## molybdenum vanadium nitride Mo₂VN₃ [Amm2]
r2SCAN meta-GGA results
resistivity ρ at 300 K: 21.7 μΩ cm